indium at the coincidence-lattice interface between the (111) face of Cu and the (0001) face of Ru, 1 solute per 0.72 nm², 13:12 surface unit cell match, twist angle 16.1°, Ru strain -2.7% and -2.7%
functional: RPBE
remark: the same calculation in r2SCAN missed its lab check; an idealized interface, with no sites tried inside the Ru; the conductor would break within itself first
Rice-Wang change in work of separation per solute atom, solute on the Cu fracture surface (negative if embrittling): -0.67 eV

hcp Ru (213̄1) twin boundary, W segregant, 1 solute atom per 0.93 nm²
functional: RPBE
remark: only its sign in r2SCAN was checked against measurements
Δ(2γ_int) per solute atom in the Rice-Wang model, solute in the as-cleaved position (negative = embrittling): 0.50 eV

Si at the Σ3 (112)[1-10] symmetric tilt grain boundary in fcc Ir, one solute atom per 0.72 nm²
functional: RPBE
remark: only its sign in r2SCAN was checked against measurements
ΔW_sep per solute atom (Rice-Wang), solute at the most stable site of either fracture surface, negative for embrittlement: -1.15 eV

interfacial Ni in the Mo(110)/SiO₂(0001) coincidence interface (crystalline SiO₂, α-quartz structure, O-terminated), area per solute 1.19 nm², supercell with 17:6 surface cells, rotation angle 4.7°, in-plane strains in SiO₂ of -0.9% and -4.3%
functional: DFT (PBEsol)
remark: the same calculation in r2SCAN missed its lab check; an idealized interface, with no sites tried inside the SiO2; the partner has distorted; the conductor would break within itself first; the fracture surfaces are metastable; the bare oxygen-rich face may have a lower form
Rice-Wang change in work of separation per solute atom, solute on the Mo fracture surface (negative if embrittling): -0.85 eV

S substitution for Ti at the (101) TB of C54 TiSi₂, one solute atom per 0.80 nm², Miller indices for the setting with short a, intermediate b and long c
functional: RPBE
remark: not checked against measurements
ΔW_sep per solute atom (Rice-Wang), solute at the most stable site of either fracture surface, negative for embrittlement: -4.24 eV

CoSi₂ (fluorite, C1), Σ11 (113)[11̄0] symmetric tilt GB, S on Si site, 1 solute atom per 0.94 nm²
functional: DFT (PBEsol)
remark: not checked against measurements; the fracture surfaces are metastable
Δ(2γ_int) per solute atom in the Rice-Wang model, solute in the as-cleaved position (negative = embrittling): -1.35 eV

S substituting for Sc at the coincidence interface of Al3Sc(111) with Si-terminated 3C-SiC(111), one solute atom per 1.16 nm², matched at 4:13 surface cells, rotated by 13.9°, SiC strained by 4.1% and 4.1%
functional: DFT (PBEsol)
remark: the same calculation in r2SCAN missed its lab check; an idealized interface, with no sites tried inside the SiC; the conductor would break within itself first; includes a transfer of charge that parted faces wouldn't have
Rice-Wang change in work of separation per solute atom, solute on the SiC fracture surface (negative if embrittling): -0.09 eV

Cl on the Mo site at the (112)[11̄0] symmetric tilt grain boundary in C11b MoSi₂, 1 solute atom per 0.82 nm²
functional: DFT (r2SCAN)
remark: not checked against measurements
Δ(2γ_int) per solute atom in the Rice-Wang model, solute in the as-cleaved position (negative = embrittling): -4.78 eV
ΔW_sep per unit area, no solute redistribution after cleavage: -0.94 J/m2
surface binding energy of the solute with respect to a substitutional site in bulk MoSi₂, solute left in place on cleavage, negative for binding: -6.91 eV

W substituting for Al at the Σ5 (310)[001] symmetric tilt grain boundary in CsCl-type RuAl, one solute atom per 0.84 nm²
functional: DFT (r2SCAN)
remark: not checked against measurements
ΔW_sep per solute atom (Rice-Wang), solute at the most stable site of either fracture surface, negative for embrittlement: -0.23 eV
W_sep(segregated) − W_sep(clean), solute at the lowest-energy site on either fracture surface: -0.04 J/m2
energy to transfer the solute from a substitutional site in bulk RuAl to its most stable site on either fracture surface: 0.24 eV

Au at the coincidence interface of Cu(111) with bcc Ta(110), 1 solute per 0.78 nm², 14:10 surface unit cell match, twist angle 10.2°, Ta strain 3.1% and -2.7%
functional: RPBE
remark: the same calculation in r2SCAN missed its lab check; an idealized interface, with no sites tried inside the Ta; the conductor would break within itself first
Rice-Wang change in work of separation per solute atom, solute on the Ta fracture surface (negative if embrittling): -0.83 eV

Mg at the Σ13 (510)[001] symmetric tilt grain boundary in bcc Mo, one solute atom per 0.76 nm²
functional: DFT (r2SCAN)
remark: only its sign was checked against measurements
ΔW_sep per solute atom (Rice-Wang), solute at the most stable site of either fracture surface, negative for embrittlement: -1.50 eV
W_sep(segregated) − W_sep(clean), solute at the lowest-energy site on either fracture surface: -0.32 J/m2

phosphorus on Al sites in the RuAl(110) / Ti-terminated TiN(111) coincidence interface, area per solute 1.64 nm², supercell with 13:21 surface cells, rotation angle 11.3°, in-plane strains in TiN of 1.7% and -1.2%
functional: DFT (r2SCAN)
remark: this method missed its lab check; an idealized interface, with no sites tried inside the TiN; the conductor would break within itself first
Rice-Wang change in work of separation per solute atom, solute on the TiN fracture surface (negative if embrittling): 1.79 eV
solute-induced change in the work of separation per unit area, with the solute left on the TiN fracture surface: 0.18 J/m2